DFT results

We ran GGA-PBEsol on random substitution of aluminum by tungsten in NiAl (#221) (11.8 defects per 100 lattice sites, i.e. 24% of the Al sublattice) and found that its theoretical density is 8.41 g cm⁻³ and its (V − V_perfect)/V_perfect at equal number of lattice sites (uncertainty ≥ 0.5 pp) is 3.7 %. When a surface O atom (bonded to Zn, and to Hf of the adsorbate; accepting an H bond from O; 0.6 Å above the adsorbate-free surface's top heavy atom) beside intact adsorbed HfCl4 on hydroxylated wurtzite ZnO(0001) (5.6 bridging OH/nm²) (0.92 nm⁻² coverage) is calculated with r2SCAN+rVV10 (remark: the slab has an unscreened polarization field; a bond of the surface opens), the bond distance R(O–Zn) is 1.96 Å, the O–Hf(ads) bond length is 1.84 Å and the H···acceptor distance of the hydrogen bond accepted from O is 1.75 Å. When the reaction O-SnMe(NMe2)2* + H2O → O-SnMe(NMe2)(OH)* + HNMe2 (co-reactant's ligand exchange; following O-H* + SnMe(NMe2)3 → O-SnMe(NMe2)2* + HNMe2; the grafted Sn is bonded to one O and one OH of the surface) on hydroxyl-covered β-Ga2O3(010) surface bearing 5.8 terminal and 5.8 bridging OH groups nm⁻² (periodic surface cell, 1.37 nm²) is calculated with transition-state theory on HSE06-D3(BJ)//r2SCAN+rVV10 (remark: r2SCAN+rVV10 missed its lab check on barriers; a higher saddle may lie on the way; the barrier may be largely the molecule's release from another site), the log10 k_ads→TS (k in s⁻¹) at 300 °C is 6.2 and the log10 k_ads→TS (k in s⁻¹) at 400 °C is 7.1. When cubic BN (F-43m) doped with Cd on 1.56% of the B sites (1.3×10²¹ cm⁻³) (periodically repeated neutral dopants, lattice constants fixed at the undoped r2SCAN values, no SOC) is calculated with r²SCAN (remark: not checked against measurements; the valence band edge is ill-defined), the calculated mean energy of the 2nd-lowest spin-minority impurity band within the band gap above the VB edge is 0.75 eV, the calculated energy of the bottom of the second-lowest minority-spin in-gap impurity band above the valence-band maximum is 0.66 eV, the calculated upper edge of the second-lowest minority-spin in-gap impurity band relative to the VBM is 0.85 eV, the filling of the second-lowest minority-spin dopant-induced band in the gap is 51 %, the cadmium fraction of the 2nd-lowest minority-spin impurity band in the gap is 20 % and the projected weight on the cadmium dopant's neighbours of the second-lowest minority-spin impurity band in the band gap is 42 %. We ran r2SCAN + transition-state theory with a kT/h prefactor on near-interface oxygen vacancy in a-HfO2/a-SiO2, structural model 2 (2.6 Å into the amorphous HfO2 from interface 1, total charge 0, reaction: the O vacancy + H2 → 2 H on its cations) (remark: one path at one site in one model; not checked against measurements) and found that its log10(k_forward [s⁻¹]), ZPE included, at 125 °C is 5.8 and its log10(k_forward [s⁻¹]), ZPE included, at 400 °C is 9.0. When a nitrogen-for-oxygen substitution complexed with a chlorine-for-oxygen substitution in α-Al2O3 (#167) (lowest-energy configuration for each charge state) is calculated with HSE (remark: the supercell may bias an open shell's anisotropy; not checked against measurements), the lowest principal elastic dipole moment at charge +1 and EF = Ev (positive sign: defect expands the lattice) is 15.2 eV, the second-largest principal value of the elastic dipole tensor Pij at q = +1 with the Fermi level at the valence band edge (positive sign for expansion) is 18.9 eV and the maximum eigenvalue of the elastic dipole tensor Pij for q = +1 and EF = E_VBM (positive = expansive) is 31.1 eV. When interstitial H near the interface of pseudomorphic Si on Si0.75Ge0.25(001) (2.7 Å into the Si0.75Ge0.25 from interface 1, bonded to 2 Si at charge +1, bonded to 1 Si at charge -1) is calculated with HSE (remark: one site in one model), the M_tot (spin) for charge state -1 is 0.00 Bohr magnetons, the shortest bond length of the H atom, to Si, charge state -1 is 1.683 Å and the IAO charge on the hydrogen atom (q = -1) is -0.24 e. When the first transition state in the aqueous cleavage of the Si-Ge bond of Si(GeH3)(OH)2-GeH3 (a cluster model of SiGe) by F⁻ (2 further explicit waters, etchant at 1 mol/L, associative path; at this point: Si-F forms) is calculated with ωB97M-V/SMD//B3LYP-D4, the Si-Ge Wiberg bond order (bond to the leaving group) is 0.87, the IAO charge on the central Si atom is 1.23 e, the intrinsic atomic orbital (IAO) charge of the departing germanium is 0.13 e and the Wiberg bond index (WBI) for the incipient Si–F bond is 0.22. We ran rev-vdW-DF2 on CH2OH on Ru(0001) precovered with C10H14 (p-cymene) at 0.6 per nm² (1.59 nm² cell, cymene: p-cymene) and found that its net charge of the adsorbed species by Bader analysis is -0.30 e, its change in work function due to adsorption is -0.19 eV and its highest harmonic vibrational frequency of the adsorbate is 3451 cm-1. We ran LAK on r2SCAN geometries on an O atom (bonded to 1 In and 2 Ga at 1.83 to 2.12 Å) in amorphous In-Ga-Zn oxide (In:Ga:Zn = 2:3:1) (defect-free, quenched sample 3) (remark: such values missed their lab check; a learned potential made the glass) and found that its ¹⁷O quadrupole coupling C_Q (eQV_zz/h) is 5.29 MHz. When the gas-phase dissociative ionization e⁻ + PdCpH → PdCp⁺ + H + 2 e⁻ is calculated with PBE0-D3(BJ)//ωB97X-D3(BJ) (remark: not checked against measurements), the reaction threshold energy from thermochemistry at 0 K is 9.21 eV. When an O atom (bonded to 3 In and 1 Zn; 3.59 Å from the defect) at interstitial H (charge +1; as a hydroxyl; nearest metals Zn at 2.4 Å, Zn at 2.5 Å, In at 2.6 Å, Zn at 2.6 Å and Zn at 3.0 Å) in amorphous In-Zn oxide (In:Zn = 2:1) is calculated with r²SCAN (remark: such values missed their lab check; a learned potential made the glass; the sign means little, as η is near 1), the ¹⁷O quadrupole coupling C_Q (eQV_zz/h) is 1.39 MHz and the electric-field-gradient (EFG) asymmetry η is 0.94.